Computed values

* AlPGeS (P3m1): r²SCAN+rVV10 harmonic average of the effective mass of holes over crystal directions 0.453 m_0
* Na4AuI2Cl (P2/m, No. 10): r2SCAN harmonic average of the effective mass of holes over crystal directions 0.828 m_0, highest zone-center phonon frequency of the computed cell 195.0 cm-1
* CdSiF6 (R-3, No. 148): LDA harmonic average of the effective mass of holes over crystal directions 2.609 m_0
* half-Heusler TaFeSb (F-43m, No. 216): MS1 harmonic average of the effective mass of holes over crystal directions 0.913 m_0
* YLu3C2F4 (Cm, No. 8): PBEsol (remark: doubtful) harmonic average of the effective mass of holes over crystal directions 0.917 m_0
* Fr2Na3Cl5 (C2/m): r2SCAN (remark: doubtful) harmonic average of the effective mass of holes over crystal directions 3.835 m_0
* MgGa2SiSb4 (I-42m, No. 121): r2SCAN harmonic average of the effective mass of holes over crystal directions 0.113 m_0
* ScAlN2 (R3m, No. 160), P = 8 GPa: PBEsol (remark: doubtful) harmonic average of the effective mass of holes over crystal directions 2.203 m_0
* Sr3PbO4 (Amm2, No. 38): r²SCAN+rVV10 harmonic average of the effective mass of holes over crystal directions 0.310 m_0, highest zone-center phonon frequency of the computed cell 292.4 cm-1
* Ca2AuO2Br (R-3m, No. 166): PBEsol (remark: doubtful) harmonic average of the effective mass of holes over crystal directions 6.791 m_0
* FrNa3I4 (Cmmm, No. 65): TASK (remark: doubtful) harmonic average of the effective mass of holes over crystal directions 1.255 m_0
* MgSn2S2Se (Immm): r2SCAN (remark: doubtful: the gap is so narrow that the bands may be inverted) harmonic average of the effective mass of holes over crystal directions 0.195 m_0
* Y4GeO8 (C2/m, No. 12): r2SCAN (remark: doubtful) harmonic average of the effective mass of holes over crystal directions 8.063 m_0
* Na4HgSb2 (R-3m): AK13 harmonic average of the effective mass of holes over crystal directions 1.050 m_0
* In2PbGeI4Br2 (Cm): r2SCAN harmonic average of the effective mass of holes over crystal directions 0.784 m_0, highest zone-center phonon frequency of the computed cell 154.3 cm-1, ΔE_mix vs. Cm InGeI2Br and Cm InPbI2Br 7.082 meV/atom
* NaKSe (R-3m): PBEsol harmonic average of the effective mass of holes over crystal directions 2.112 m_0
* Sn3SiGe (R3m, No. 160): HISS (remark: doubtful: the gap is so narrow that the bands may be inverted) harmonic average of the effective mass of holes over crystal directions 0.080 m_0
* BaCa5Sr2Ta4O18 (P-6, No. 174): r2SCAN (remark: doubtful) harmonic average of the effective mass of holes over crystal directions 3.614 m_0
* Cs6AgAuO2 (P-6m2, No. 187): PBEsol (remark: doubtful) harmonic average of the effective mass of holes over crystal directions 1.374 m_0
* MoSeTe (Pm): optB88-vdW harmonic average of the effective mass of holes over crystal directions 1.248 m_0
* InGaAl4P2Sb4 (Cm): PBEsol+D3(BJ) harmonic average of the effective mass of holes over crystal directions 0.156 m_0
* CsLiHgTe2 (Cmme): rev-vdW-DF2 (remark: doubtful) harmonic average of the effective mass of holes over crystal directions 1.103 m_0
* Cd2Zn4SeS5 (P1, No. 1): PBEsol harmonic average of the effective mass of holes over crystal directions 0.333 m_0, G_VRH 26.80 GPa, polycrystalline Young's modulus (Hill) 71.29 GPa, highest zone-center phonon frequency of the computed cell 323.6 cm-1, ΔE_mix vs. Cc CdZn2Se3 and Cc CdZn2S3 3.491 meV/atom, Poisson's ratio (Voigt–Reuss–Hill average) 0.330
* Ag2In2TeSe3 (C2, No. 5): rSCAN harmonic average of the effective mass of holes over crystal directions 0.154 m_0